First-principles data

When 2H-chromium disulfide is calculated with r2SCAN+rVV10, the magnetic moment is 0.00 μB/atom.

When orthorhombic intermetallic RhCdSn (Amm2) is calculated with DFT-r2SCAN, the magnetic moment is 0.00 μB/atom.

We ran DFT-r2SCAN on orthorhombic intermetallic ZrMn$_{2}$Fe$_{4}$Sn$_{6}$ (Cmmm) and found that its magnetic moment is 0.00 μB/atom.

We ran DFT-r2SCAN on rhombohedral rubidium lead tungsten oxide Rb$_{2}$PbW$_{3}$O$_{12}$ (R32) and found that its magnetic moment is 0.00 μB/atom.

When orthorhombic lanthanum yttrium nitride LaYN$_{2}$ (Pnma) is calculated with DFT-r2SCAN, the magnetic moment is 0.00 μB/atom.

We ran DFT-PBEsol on trigonal cesium scandium carbide CsSc$_{18}$C$_{9}$ (P$\bar{3}$1m) and found that its magnetic moment is 0.00 μB/atom.

When monoclinic CuO (C2/c) is calculated with r2SCAN+U+rVV10, the magnetic moment is 0.00 μB/atom.

We ran DFT-HSE06 on K4Bi3SbO12 (R3) and found that its magnetic moment is 0.00 μB/atom.

We ran DFT-r2SCAN on KBiO(SO4) (P-1) and found that its magnetic moment is 0.00 μB/atom.

We ran DFT-r2SCAN on tetragonal strontium scandium osmium germanide SrSc$_{3}$Os$_{2}$Ge (P4/nmm) and found that its magnetic moment is 0.00 μB/atom.

We ran DFT-r2SCAN on ilmenite-type ZnSnO3 (R-3) and found that its magnetic moment is 0.00 μB/atom.

We ran DFT-r2SCAN on cubic nickel iridium aluminum boride Ni$_{13}$Ir$_{8}$Al$_{2}$B$_{6}$ (Fm$\bar{3}$m) (remark: the magnetic order is undecided) and found that its magnetic moment is 0.00 μB/atom.

When cubic ytterbium hexaboride (Pm$\bar{3}$m) is calculated with DFT-r2SCAN, the magnetic moment is 0.00 μB/atom.

We ran DFT-PBEsol on hexagonal zirconium lead carbide Zr$_{12}$Pb$_{5}$C$_{8}$ (P6$_{3}$/mmc) and found that its magnetic moment is 0.00 μB/atom.

We ran PBE0 on Sr16YHf7O32 (Pm) (remark: the magnetic order is undecided) and found that its magnetic moment is 0.02 μB/atom.

We ran r2SCAN-L on monoclinic lead platinum telluride PbPt$_{4}$Te$_{3}$ (Pm) and found that its magnetic moment is 0.00 μB/atom.